Calculated properties

Q: What does RPBE on rescaled r2SCAN geometries give for a free-standing 2.95 nm thick (001) film of NbAs [I41md] (20 atomic layers, unlike faces with the top one Nb-terminated, 300 K, current along the less conductive in-plane <100> axis) (remark: not checked against measurements)?
A: The conductance per unit width in the ballistic limit is 7.21 G₀/nm, the Sharvin conductance per unit area is 0.188 ×10¹⁵ S/m², the bulk-normalized ballistic conductance per area is 3.52, the conductivity normalised by its bulk value at the same constant τ is 2.60 and the majority-spin fraction of the ballistic conductance is 50 %.

Q: What does rev-vdW-DF2 give for AlH3(N(CH3)3) adsorbed on Al-terminated Al3Ta(110) precovered with 5.7 I per nm² (cell cross-section 1.4 nm^2) (remark: the layer rearranges into a higher form than its reference, and a lower one may exist; an adsorbed state may be short-lived)?
A: The shortest adsorbate-surface Al-Al bond length is 3.04 angstrom, the shortest H-Ta distance (adsorbate H, surface Ta) is 1.85 angstrom, the shortest H-Al distance (adsorbate H, surface Al) is 1.74 angstrom, the length of the Al–N bond in the adsorbed state is 2.10 angstrom, the length of the C–N bond in the adsorbed state is 1.49 angstrom and the maximum Al-H bond length within the adsorbate is 1.82 angstrom.

Task: estimate the rev-vdW-DF2 result for AlH3(N(CH3)3) adsorbed on Ir(111) precovered with 2.5 Me-amd per nm² (1.61 nm² cell, Me-amd: N,N'-dimethylacetamidinate) (remark: this method missed its lab check on clean surfaces; it may split as it lands).
Answer: adsorption energy E_ads (negative = bound) -3.44 eV

Task: estimate the r2SCAN molecular dynamics result for the recoil ejection of H from the surface of amorphous SiO2 with 2.1 OSiMe3 and 2.1 OH groups per nm² (PKA: H with 1 H–O bond to the surface, depth from topmost atom: 3.80 Å, E_PKA = 8.55 eV, direction: outward normal, cell: 1.45 nm², temperature: 0 K, one trajectory) (remark: a learned potential made the glass).
Answer: potential energy gain after 1.36 fs 1.09 eV, potential energy gain after 2.89 fs 3.32 eV, potential energy gain after 4.75 fs 4.96 eV, potential energy gain after 6.94 fs 5.58 eV, potential energy gain after 9.31 fs 5.80 eV and potential energy gain after 12.18 fs 5.78 eV

Task: estimate the LAK on r2SCAN geometries result for a Zn atom (bonded to 4 O; 3.62 Å from the defect) at an O vacancy holding one H (charge -1; as H on metal; the missing O was bonded to 2 In and 1 Ga; nearest metals In at 1.9 Å, Ga at 1.9 Å, In at 2.4 Å, Zn at 2.6 Å and Zn at 3.3 Å) in amorphous In-Ga-Zn oxide (In:Ga:Zn = 2:1:3) (remark: such values missed their lab check; a learned potential made the glass; it may ionize in a larger cell; metals trap two of the electrons, and in HSE06 such forms are almost never as stable as charge +1).
Answer: ⁶⁷Zn quadrupolar coupling constant C_Q 26.8 MHz

Task: estimate the r2SCAN ΔSCF result for a substitutional silicon impurity at the aluminum site adjacent to a substitutional zirconium impurity at the aluminum site (Si_Al–Zr_Al) in alpha-Al2O3 (charge -2, atom: Zr with 6 O at 1.99 to 2.25 Å, part of the defect) (remark: such values missed their lab check, which had only other elements; less sure, as charge may have moved towards the hole).
Answer: Zr 3d core-level shift with respect to Zr_Al in the +1 charge state -3.36 eV and final-state relaxation contribution to the Zr 3d BE shift (reference: Zr on the Al sublattice at charge +1) -0.45 eV

Task: estimate the RPBE on rescaled rev-vdW-DF2 geometries result for a single Br-for-Ru substitution 4.2 Å under the mixed Al–Ru termination of RuAl(110) (remark: the same calculation in rev-vdW-DF2 missed its lab check on pure metals).
Answer: Br_Ru defect formation energy with chemical potentials fixed by gas-phase HBr minus ½ H2 for Br and the elemental solid for Ru 4.04 eV

Q: What does G0W0@ωB97X-D3(BJ)//ωB97X-D3(BJ) give for gaseous Ge(NH2)(dmamp) (name: amido(1-dimethylamino-2-methyl-2-propoxo)germanium)?
A: The binding energy of occupied level 7, counted from the highest, with levels of like energy grouped is 12.7 eV, the binding energy of occupied level 8, counted from the highest, with levels of like energy grouped is 13.0 eV, the binding energy of occupied level 9, counted from the highest, with levels of like energy grouped is 13.7 eV, the binding energy of occupied level 10, counted from the highest, with levels of like energy grouped is 14.2 eV, the binding energy of occupied level 11, counted from the highest, with levels of like energy grouped is 14.5 eV and the binding energy of occupied level 12, counted from the highest, with levels of like energy grouped is 14.6 eV.